DFT results

At the non-spin-polarized r2SCAN+rVV10//rev-vdW-DF2 in VASP level, the reaction Ti(CH3CH(CH2)O)* → Ti* + CH3CH(CH2)O* on C54-TiSi2(131) (remark: the same calculation in rev-vdW-DF2 missed its lab check; these minima needn't be the lowest) shows a forward energy barrier measured from the nearest reactant-side minimum along the reaction path of 0.509 eV and a reverse Ea from the product-side minimum next to the TS of 0.416 eV.
According to HISS, the C–Cr complex (C_Si–Cr_i) in diamond cubic Si (overall spin moment 5 μB when the defect charge is +1, 4 μB when it is 0, metastable arrangement when it is +1) (remark: the pair isn't bound at some charges; a lower electronic state isn't ruled out; such values missed their lab check) has a reorganization energy in charge state +1, from the optimized geometry of charge state 0 of 0.47 eV, a mean number of phonons emitted (Huang–Rhys factor) on relaxing in charge state +1 from the charge 0 geometry of 18, an effective vibrational quantum ħΩ at charge +1 along the generalized coordinate Q between charge states +1 and 0 of 26 meV, an effective vibrational quantum ħΩ at charge 0 along the generalized coordinate Q between charge states +1 and 0 of 20 meV and a PL band width W(0 K) for hole capture by the 0 state of 0.08 eV.
At the rev-vdW-DF2//r2SCAN+rVV10 level, the reaction HCl(g) → Cl(surface) + 1/2 H2(g) on rearranged form of bare β-Si3N4(0001), after adsorbing 4.0 Cl per nm² (1.50 nm² cell) (remark: not checked against measurements; a rebuilt layer, which a real surface needn't reach; its edge-sharing tetrahedra may be unusually reactive) shows a mean reaction energy between zero coverage and this coverage of -1.43 eV.
At the HISS level, interstitial H in amorphous InGaZnO4 of low density (5.53 g/cm³) (168-atom sample no. 5, Fermi level at the conduction band minimum, against ½H2) (remark: a learned potential made the glass; the activation energy is too high, to judge by measurements) shows a combined formation (lowest) and long-range migration energy, E_f + Eb, in the +1 charge state of 0.59 eV.
At the DFT-HSE06 level, interstitial O near the interface of amorphous Al2O3 on amorphous SiO2 (5.6 Å into the amorphous SiO2 from interface 1, bonded to 1 O + 1 Si at charge +1, bonded to 2 Si at charge -2) (remark: one site in one model; a metastable level; not converged with the cell's size; this method missed its lab check; includes rebonding) shows an ε_vert(-2→-1) − E_VBM(a-Al2O3) of 1.11 eV, a Franck-Condon relaxation energy in charge state -1 after the vertical transition from -2 of 1.90 eV and a mass-weighted displacement ΔQ between charge states -1 and -2 of 9.8 amu^½ Å.
At the r2SCAN + defect scattering theory level, the rearranged configuration of C initially on the Al site in Al4Ca (I4/mmm) (started at the Al 4d position) (remark: not checked against measurements; a host atom left its site as it relaxed; may depend on the cell's size) shows an orientationally averaged specific residual resistivity (dilute limit) of 70.1 μΩ cm per at.%, a specific residual resistivity along the a axis (dilute limit) of 46.9 μΩ cm per at.% and a Δρ0,c per at.% in the dilute limit of 116 μΩ cm per at.%.
According to DD-r2SCAN, the Mg–H complex (Mg_Al–H_i) in α-Al2O3 (R-3c) (total spin moment of 2 μB in the +2 charge state and 1 μB in the +1 charge state) (remark: it has rearranged away from the named sites; one charge is never the lowest (negative U); such values missed their lab check) has a reorganization energy in charge state +2, from the optimized geometry of charge state +1 of 1.58 eV, a mean number of phonons emitted (Huang–Rhys factor) on relaxing in charge state +2 from the charge +1 geometry of 23, an effective vibrational quantum ħΩ at charge +2 along the generalized coordinate Q between charge states +2 and +1 of 60 meV, a reorganization energy in charge state +1, from the optimized geometry of charge state +2 of 1.68 eV, a mean number of phonons emitted (Huang–Rhys factor) on relaxing in charge state +1 from the charge +2 geometry of 24 and an effective vibrational quantum ħΩ at charge +1 along the generalized coordinate Q between charge states +2 and +1 of 64 meV.
At the DFT-r2SCAN level, an In atom (bonded to 5 O; 3.42 Å from the defect) at interstitial H (charge +1; as a hydroxyl; nearest metals Ga at 2.4 Å, Zn at 2.7 Å, In at 2.7 Å, Ga at 2.8 Å and In at 3.2 Å) in amorphous In-Ga-Zn oxide (In:Ga:Zn = 3:2:1) (remark: such values missed their lab check, which had only other elements; a learned potential made the glass) shows a ¹¹⁵In quadrupolar coupling constant C_Q of -296 MHz and an asymmetry parameter of the nuclear quadrupole interaction of 0.15.
According to HSE06 on r2SCAN geometries, an O atom (of a hydroxyl; neighbours In at 2.07 Å (which has 5 O), In at 2.15 Å (6 O); H at 0.989 Å; 0.99 Å from the defect) at interstitial H (charge +1; as a hydroxyl; nearest metals Zn at 2.4 Å, In at 2.6 Å, In at 2.7 Å, In at 2.7 Å and Zn at 3.0 Å) in a-In-Zn-O (cation ratio In:Zn = 2:1) (remark: such values missed their lab check; a learned potential made the glass; includes a lasting rearrangement of the glass; the sign means little, as η is near 1) has a C_Q(¹⁷O) of 6.28 MHz and an asymmetry parameter of the nuclear quadrupole interaction of 0.79.
According to RPBE on rescaled r2SCAN geometries, a freestanding 0.44 nm thick membrane with (101) surface orientation, made of Al3Zr (I4/mmm) (D023, 9 atomic planes, Al on top and bottom, termination cut 0.49 Å over the next Al layer, 300 K, j ∥ [010]) (remark: not checked against measurements; the relaxation wasn't fully converged; functionals differ widely on its moments) has a ballistic conductance per unit width for a Fermi level shift of -0.2 eV of 3.42 G₀/nm, a ballistic conductance per unit width for a Fermi level shift of -0.1 eV of 3.10 G₀/nm, a ballistic conductance per unit width for a Fermi level shift of +0.1 eV of 3.79 G₀/nm and a ballistic conductance per unit width for a Fermi level shift of +0.2 eV of 4.40 G₀/nm.
According to DFT-r2SCAN, an O atom (bonded to 2 Ga; to 3 Ga without the defect; 3.68 Å from the defect) at an O vacancy (charge 0; the missing O was bonded to 3 Ga; nearest metals Ga at 1.4 Å, Ga at 1.5 Å, Ga at 2.3 Å, Ga at 3.3 Å and Ga at 3.3 Å) in Ga2O3 (amorphous) (remark: not checked against measurements; a learned potential made the glass; with the core hole its sign may differ) has an initial-state oxygen 1s core-electron binding energy minus its mean value in the film without defects of -1.29 eV and an initial-state O 1s core-level binding energy shift relative to the same atom in the defect-free structure of -0.75 eV.
According to r2SCAN+rVV10 with HSE06 band edges, interstitial Pd in In4AsP3 (P-43m) (an ordered alloy, with the pure elements as reservoirs) (remark: a lower state may be missing; not checked against measurements) has a formation energy with the Fermi level at midgap of 0.75 eV and a lowest-formation-energy charge state at midgap of 0.00 e.
According to PBEsol on rescaled r2SCAN geometries, Ar migration by the interstitial mechanism in Ti (P63/mmc) (remark: not checked against measurements) has an energy barrier to diffusion parallel to the (001) plane uncorrected for zero-point vibrations of 0.85 eV and an activation energy for migration in the (001) plane including r2SCAN zero-point energy of 0.83 eV.
At the r2SCAN ΔSCF level, an In atom (neighbours O at 2.07, 2.12, 2.14, 2.19 and 2.26 Å; nearest metal Ga at 2.95 Å; 2.86 Å from the defect) at interstitial H (charge +1; as a hydroxyl; nearest metals Ga at 2.5 Å, In at 2.9 Å, In at 2.9 Å, Ga at 3.0 Å and Ga at 3.2 Å) in a-In-Ga-O (cation ratio In:Ga = 1:2) (remark: not checked against measurements; a learned potential made the glass; the structure isn't a minimum in HSE06; without the cell's charged background, about 0.2 eV higher per unit of positive charge) shows an In 3d XPS binding energy shift vs. the mean over In atoms in the defect-free film of 0.16 eV.
At the harmonic transition-state theory on optB88-vdW//rev-vdW-DF2 level, the reaction CoCl2* → CoCl* + Cl* on Co/Si-terminated CoSi(100) precovered with 8.5 Cl per nm² (1.17 nm² cell) (remark: the same calculation in rev-vdW-DF2 missed its lab check on clean surfaces' barriers; the surface itself rearranges; the layer rearranges into a higher form than its reference, and a lower one may exist; an adsorbed state may be short-lived; the barrier may be too high, as the path starts above the reactants' lowest state; only an estimate, as no saddle converged) shows a log10 kf(200 °C) in s⁻¹ of 0.8, a log10 kf(300 °C) in s⁻¹ of 2.8 and a log10 kf(400 °C) in s⁻¹ of 4.2.
According to LAK on r2SCAN geometries, AlAs (F-43m) with S on 1.56% of the As sites (3.4×10²⁰ cm⁻³) (periodic array of neutral dopants, at the undoped r2SCAN lattice, no spin-orbit coupling) (remark: not checked against measurements) has a Fermi energy above the conduction band edge for jellium doping of the pure host to the same electron density of 0.198 eV.